BaSr3Zr4O12 [Pm] | rigid-ion Morse (force field) (remark: doubtful) | mixing energy relative to SrZrO₃ and BaZrO₃ in the Pnma structure 8.238 meV atom⁻¹